Computed values

## elementary step HCOOH* + F* → HCOO* + HF* on Ir(100)
harmonic transition-state theory on RPBE//rev-vdW-DF2 results
remark: a lower minimum lies just before the saddle
base-10 logarithm of the per-site forward rate constant in s⁻¹ at 200 °C and unit coverages: 9.0
base-10 logarithm of the per-site forward rate constant in s⁻¹ at 300 °C and unit coverages: 9.3
base-10 logarithm of the per-site forward rate constant in s⁻¹ at 400 °C and unit coverages: 9.5

## Ta(CH3)NCl2* → TaNCl2* + CH3* on TaN(10-11) (ε phase, N-term.)
harmonic transition-state theory on r2SCAN+rVV10//rev-vdW-DF2 results
remark: the same calculation in rev-vdW-DF2 missed its lab check on barriers; an earlier saddle may be higher
lg(k_fwd/s⁻¹) at 200 °C: 6.4
lg(k_fwd/s⁻¹) at 300 °C: 7.5
lg(k_fwd/s⁻¹) at 400 °C: 8.2
log10 of the site-normalized backward rate constant in s⁻¹ at unit coverages, 300 °C: 2.3

## conversion of adsorbed Ru(acac)3 into adsorbed Ru(acac)2 plus adsorbed acac on Ru(10-15) covered beforehand with 5.9 CO per nm², 1.69 nm² cell, acac: acetylacetonate
harmonic transition-state theory on RPBE//rev-vdW-DF2 results
remark: may be too fast, as any rise to the separated fragments isn't counted; the reactant is unbound in this method, so this means little
lg(k_fwd/s⁻¹) at 200 °C: 11.0
lg(k_fwd/s⁻¹) at 300 °C: 11.5
lg(k_fwd/s⁻¹) at 400 °C: 11.8

## reaction Co(iPr-amd)* + H* → Co* + HiPr-amd* on Co/Si-terminated CoSi2(110), HiPr-amd: N,N'-diisopropylacetamidine, iPr-amd: N,N'-diisopropylacetamidinate
harmonic transition-state theory on r2SCAN+rVV10//rev-vdW-DF2 results
remark: the same calculation in rev-vdW-DF2 missed its lab check on barriers
base-10 logarithm of the per-site forward rate constant in s⁻¹ at 200 °C and unit coverages: 2.1
base-10 logarithm of the per-site forward rate constant in s⁻¹ at 300 °C and unit coverages: 4.1
base-10 logarithm of the per-site forward rate constant in s⁻¹ at 400 °C and unit coverages: 5.5
log10 of the site-normalized backward rate constant in s⁻¹ at unit coverages, 300 °C: 3.9

## reaction Al(Cp)* → Al* + (Cp)* on Al/Cu-terminated θ-CuAl2(101)
harmonic transition-state theory on r2SCAN+rVV10//rev-vdW-DF2 results
remark: the same calculation in rev-vdW-DF2 missed its lab check on barriers
lg(k_fwd/s⁻¹) at 200 °C: 6.6
lg(k_fwd/s⁻¹) at 300 °C: 7.6
lg(k_fwd/s⁻¹) at 400 °C: 8.3
log10 of the site-normalized backward rate constant in s⁻¹ at unit coverages, 300 °C: 7.7
log10 of the reactive sticking coefficient at 300 °C: 0.0

## the reaction SiH(CH3)3* → SiH(CH3)2* + CH3* on Mo(110) precovered with 7.1 CH3 per nm², 1.12 nm² cell
harmonic transition-state theory on rev-vdW-DF2 results
remark: this method missed its lab check on clean surfaces' barriers; the layer rearranges into a higher form than its reference, and a lower one may exist; only an estimate, as no saddle converged; may be too fast, as any rise to the separated fragments isn't counted
lg(k_fwd/s⁻¹) at 200 °C: -12.8
lg(k_fwd/s⁻¹) at 300 °C: -8.9
lg(k_fwd/s⁻¹) at 400 °C: -6.2
log10 γ (reaction probability per gas-phase collision with the surface, no blocking by the layer, 300 °C): -22.0

## reaction Rh(acac)(cod)* → Rh(CH3C(O)CHC(CH2)O)(cod)* + H* on Rh(111) precovered with 15.9 Zn per nm², 1.57 nm² cell, acac: acetylacetonate, cod: 1,5-cyclooctadiene
harmonic transition-state theory on optB88-vdW//rev-vdW-DF2 results
remark: the same calculation in rev-vdW-DF2 missed its lab check on clean surfaces' barriers; may be too fast, as any rise to the separated fragments isn't counted
lg(k_fwd/s⁻¹) at 200 °C: -0.7
lg(k_fwd/s⁻¹) at 300 °C: 1.5
lg(k_fwd/s⁻¹) at 400 °C: 3.1
log10 of the reactive sticking coefficient at 300 °C: -7.4

## Al(CH3CH(CH2)CH3)2* + RuF5* → Al(CH3CH(CH2)CH3)2F* + RuF4* on the Al-terminated RuAl(100) surface
harmonic transition-state theory on rev-vdW-DF2 results
remark: this method missed its lab check on barriers; a lower minimum lies just before the saddle; only an estimate, as no saddle converged
base-10 logarithm of the per-site forward rate constant in s⁻¹ at 200 °C and unit coverages: 10.7
base-10 logarithm of the per-site forward rate constant in s⁻¹ at 300 °C and unit coverages: 11.1
base-10 logarithm of the per-site forward rate constant in s⁻¹ at 400 °C and unit coverages: 11.4

## the reaction SiHN(CH3)2* → N(CH3)2* + SiH* on Ni/Si-terminated NiSi(010) (axes b < a < c)
harmonic transition-state theory on RPBE//rev-vdW-DF2 results
lg(k_fwd/s⁻¹) at 200 °C: 11.4
lg(k_fwd/s⁻¹) at 300 °C: 11.7
lg(k_fwd/s⁻¹) at 400 °C: 12.0
log10 of the site-normalized backward rate constant in s⁻¹ at unit coverages, 300 °C: 12.5

## the reaction CH3N* → CH3* + N* on Pt(111)
harmonic transition-state theory on r2SCAN+rVV10//rev-vdW-DF2 results
remark: the same calculation in rev-vdW-DF2 missed its lab check on barriers
lg(k_fwd/s⁻¹) at 200 °C: -5.0
lg(k_fwd/s⁻¹) at 300 °C: -1.8
lg(k_fwd/s⁻¹) at 400 °C: 0.5
log10 of the site-normalized backward rate constant in s⁻¹ at unit coverages, 300 °C: -0.6

## AlClF(ads) → AlF(ads) + Cl(ads) on Al-terminated D023-ZrAl3(110)
harmonic transition-state theory on optB88-vdW//rev-vdW-DF2 results
remark: the same calculation in rev-vdW-DF2 missed its lab check on barriers
lg(k_fwd/s⁻¹) at 200 °C: 8.8
lg(k_fwd/s⁻¹) at 300 °C: 9.6
lg(k_fwd/s⁻¹) at 400 °C: 10.1
log10 of the site-normalized backward rate constant in s⁻¹ at unit coverages, 300 °C: 11.5

## reaction NiCl2* + H* → NiCl* + HCl* on Al-terminated NiAl(100)
harmonic transition-state theory on RPBE//rev-vdW-DF2 results
remark: freeing the products takes more than this barrier; only an estimate, as no saddle converged; a reactant or product has no intact minimum
base-10 logarithm of the per-site forward rate constant in s⁻¹ at 200 °C and unit coverages: -6.4
base-10 logarithm of the per-site forward rate constant in s⁻¹ at 300 °C and unit coverages: -2.9
base-10 logarithm of the per-site forward rate constant in s⁻¹ at 400 °C and unit coverages: -0.4